DFT results

GGA-PBEsol run on YGaN2 (space group P-3m1) (remark: doubtful: the gap is so narrow that the bands may be inverted) finished: average electron effective mass = 0.24 m₀
r²SCAN run on Ba3SrTa2O9 (space group P63/m) finished: average electron effective mass = 1.43 m₀